SevenNet-0 (machine-learned potential) run on IrNi3CuAl5 [P4mm, no. 99] finished: K0 = 158 GPa
DFT (r2SCAN) run on HfWN2 [P-6m2, no. 187], -2.4% equibiaxial strain in (0001) finished: DOS within ~0.2 eV of EF = 0.163 states/eV per atom, Fermi-surface average of vF = 3.388 10⁵ m/s, total energy per atom referenced to zero strain = 27.80 meV/atom, avg. in-plane stress (+ = tension) = -18.20 GPa